PBEsol gives Ni2CuSn (Amm2) (using the Ni2AgSn cell parameters) a density of states within about 0.2 eV of the Fermi level of 0.711 states/eV per atom.
r²SCAN predicts that Al6SbAs5 (R3) has a transverse speed of sound in a polycrystal of 3.297 km/s and an elastic Debye temperature of 378.7 K.
PBEsol predicts that NaAgCdSeS (P3m1) (uniaxial strain ∥ [1-100]: +3%) has a computed band gap of 0.00 eV.
PBEsol predicts that PbRuO3 (Pnma) has a magnetic moment of 0.19 μB per atom.
HISS gives Ni3CuIn2 (P3m1) (using the Au3CuIn2 cell parameters) (remark: doubtful: a control may not isolate what it is meant to, or may not be quite as described) a magnetic moment of 0.22 μB per atom.
r²SCAN gives BaBiSbB2O7 (R3) a computed smallest direct gap of 3.259 eV.
MS-PBEl gives Zr2RuPt3Si4 (P-4m2) (at 10 GPa) a volume of 15.2 Å³ per atom.
r²SCAN predicts that CsCoCl3 (P63/mmc) (+2.25% biaxial strain in the (0001) plane, other dimensions held) has a magnetic moment of 0.60 μB per atom.
PBEsol+DMFT predicts that TaRhCoZn (F-43m) (ε_biax = +1.2% in the (110) plane) has a largest lasting moment of a d shell in the paramagnet of 0.455 μB, a largest instantaneous moment of a d shell of 1.465 μB and a mass enhancement of the quasiparticles of 1.521.
rev-vdW-DF2 gives MoW3Te8 (Imm2) (ε_biax = -1% in the (010) plane) a volume of 25.1 Å³ per atom.
HSE06 gives Cs2Se5 (C2/m) a computed band gap of 1.70 eV.
HSE06 predicts that Na3CrO4 (I-42m) has a computed band gap of 2.24 eV.
PBEsol predicts that MnFe2Ni8 (C2/m) has a magnetic moment of 1.21 μB per atom.
PBEsol+D3(BJ) gives rock-salt ZnO (Fm-3m) (-1.5% uniaxial strain along [111]) (remark: doubtful) a hole mass (harmonic mean over directions) of 0.746 m_e. When unstrained ZnO (wurtzite, P63mc) is measured, the hole mass is 0.59 m_e.
LDA predicts that RbAgC2 (P42/mmc) (using the CsAgC2 cell parameters) (remark: doubtful: it relaxed to a cell whose proportions differ from the given one's by over 8%) has an electron effective mass of 0.41 electron masses.
BEEF-vdW gives Pb2CdSnS4 (R-3m) a computed smallest direct gap of 0.640 eV.